{"compound": "trivalent silicon defect bonded to three oxygen atoms near the interface of SiO2 on the polar faces of 4H-SiC", "system": "4.6 Å into the amorphous SiO2 from interface 1, the Si face, (0001), of 4H-SiC against SiO2, total charge +1, reaction: Si-H + H on an anion → bare Si + H2", "method": "HISS + transition-state theory with a kT/h prefactor", "remark": "one path at one site in one model; the bonds that change differ from those named; the same calculation in HSE06 missed its lab check", "log₁₀ of the forward reaction rate (s⁻¹) including zero-point energy at 125 °C": -1.4, "log₁₀ of the forward reaction rate (s⁻¹) including zero-point energy at 400 °C": 4.7, "log10 of the backward rate constant in s⁻¹, including ZPE correction, at 125 °C": 1.7, "log10 of the backward rate constant in s⁻¹, including ZPE correction, at 400 °C": 6.5}
{"compound": "normally bonded Si-Si pair close to the interface in SiO2-on-Si(001) model 3", "system": "1.6 Å into the Si from interface 1, total charge 0, reaction: Si-Si + H2 → Si-H + H-Si", "method": "HISS + transition-state theory with a kT/h prefactor", "remark": "one path at one site in one model; the reactants have a lower arrangement; not checked against measurements", "log₁₀ of the forward reaction rate (s⁻¹) including zero-point energy at 125 °C": -10.0, "log₁₀ of the forward reaction rate (s⁻¹) including zero-point energy at 400 °C": -0.4}